Compound; Symmetry; System; Functional; Remark; Result
Pb2STe; R-3m; -; PET-OMAD-S (machine-learned potential); -; volume 29.4 A^3/atom
Rb6ICl5; P-62m; -; DFT-PBEsol; -; CBM effective mass 0.40 m_e
C1 Si2 Sn5; No. 156; at 2 GPa; PET-OMAD-S (machine-learned potential); without LO-TO splitting; highest Γ-point phonon frequency 694 cm^-1
V4Fe3W; Im-3m; -; SCAN; doubtful; "electronic density of states near the Fermi level (within about 0.4 eV) 0.704 states/eV per atom; near-EF spin polarization 17.10 %; max. atomic spin moment ms 2.480 μB"
Cd2 S2 Te3 Zn3; No. 160; at 0.5 GPa; N12; -; volume 26.6 A^3/atom
B2 Pb1 S2 Se2; No. 5; -; DFT (r2SCAN); -; volume 20.9 A^3/atom
Au1 K1 Se1; No. 62; -; TASK; -; harmonic mean of the directional hole effective masses 1.949 m_e
Zn5SSe2Te2; I4mm; -; v2-sregTM; -; electronic density of states near the Fermi level (within about 0.2 eV) 0.158 states/eV per atom
Ge1 Ir2 Se8 Sn1; No. 2; -; PET-OMat-S (machine-learned potential); doubtful: it includes the strain energy of another functional's geometry; E_f -0.27 eV per atom
Cu4 Mg1 Y1; No. 216; -; r²SCAN+rVV10; -; E_f -0.22 eV per atom
HfCo2B2; I4/mmm; -; PET-OMat-S (machine-learned potential); -; "elastic constant C44 188.9 GPa; isotropic Poisson ratio (VRH) 0.234; longitudinal acoustic velocity (polycrystalline average) 6.638 km s⁻¹; transverse sound velocity vt of the polycrystalline aggregate 3.910 km s⁻¹; elastic-constant Debye temperature TD 595.8 K"
B1 Ga3 N3 P1; No. 156; -; HISS; -; volume 11.4 A^3/atom
As8 Ge7 Se8 Sn1; No. 3; -; rVV10; -; "Voigt–Reuss–Hill shear modulus 13.80 GPa; Young's modulus (Voigt–Reuss–Hill average) 35.50 GPa; highest Gamma-point phonon wavenumber of the calculated cell 290.3 cm^-1; alloy formation enthalpy from the Pnna parent compounds GeAsSe and SnAsSe 3.049 meV/atom; isotropic Poisson ratio (VRH) 0.286"
Bi2 O4 Sr3 Te2; No. 166; -; rVV10; -; volume 22.4 A^3/atom
Nb1 Rh2 Zn1; No. 139; -; SCAN+rVV10; -; volume 14.3 A^3/atom
Al1 In2 Sb3; No. 20; -; DFT-PBEsol; -; theoretical Eg 0.24 eV
C1 N2 Ti1 W2; No. 8; -; DFT-PBEsol; -; volume 9.9 A^3/atom
As1 K1 S2; No. 164; -; DFT-PBEsol; without LO-TO splitting; highest Γ-point phonon frequency 280 cm^-1
Cu4 P2 Sr1; No. 166; -; r²SCAN+D3(BJ); -; E_f -0.47 eV per atom
VAl; Cmcm; -; DFT (r2SCAN); -; E_f -0.18 eV per atom
Ba3 Mg2 P4 Sr1; No. 8; -; vdW-DF3-opt2; -; theoretical Eg 0.92 eV
Ca1 Cu2 Ga1 Si1; No. 107; -; PET-OMat-S (machine-learned potential); -; bulk modulus K 77 GPa
Ca2GeO4; Fddd; -; WC; -; harmonic mean of the directional hole effective masses 1.562 m_e
Ba4 La1 N4 Nd3; No. 107; -; DFT-PBEsol; -; volume 28.6 A^3/atom